First-principles data

## Si(100)-(2×1), with one H on each dimer atom, reaction Si-H* + Hf(NEtMe)4 → Si-NEtMe* + HfH(NEtMe)3 (ligand's swap with surface hydrogen), 1.18 nm² cell
HSE06-D3(BJ)//r2SCAN+rVV10 results
remark: not checked against measurements
adsorption energy before reaction (negative if bound): -1.01 eV
reaction energy (from the separated reactants to the separated products): 0.33 eV
reaction energy (from the separated reactants to the adsorbed products, before desorption): -0.67 eV
desorption energy of the gaseous product: 1.00 eV

## (101) surface of α-cristobalite SiO₂ with a single-silanol density of 4.9 nm⁻², etch step (*O)3SiH + HF(g) → (*O)3SiF + H2(g) (HF replacing H), A_cell = 1.63 nm²
HSE06-D3(BJ)//r2SCAN+rVV10 with a ωB97M-V cluster correction results
remark: not checked against measurements
adsorption energy before reaction (negative if bound): -0.64 eV
reaction energy (from the separated reactants to the separated products): -1.38 eV
reaction energy (from the separated reactants to the adsorbed products, before desorption): -1.46 eV
desorption energy of the gaseous product: 0.08 eV